- the aqueous equilibrium [Au(H2O)4]³⁺ + C10H12N2O8⁴⁻ ⇌ [Au(C10H13N2O8)(OH)]⁻ + 3 H2O, ligand, in any protonation state: ethylenediaminetetraacetate: r2SCAN-D4/SMD//B3LYP-D4 with no outer waters (remark: the same calculation in ωB97M-V/SMD missed its lab check; the method's mean absolute error on like measurements is 10.1 log units) log10 of the binding constant at 25 °C 86.5
- reaction [Ru(NO3)(H2O)5]⁺ + NO3⁻ ⇌ [Ru(NO3)2(H2O)4] + H2O in water, ligand, in any protonation state: nitrate: ωB97M-V/SMD//B3LYP-D4 with 12 explicit outer waters plus a DLPNO-CCSD(T) correction found without them (remark: the same calculation in ωB97M-V/SMD missed its lab check; the method's mean absolute error on like measurements is 2.3 log units) log10 of the binding constant at 25 °C 0.1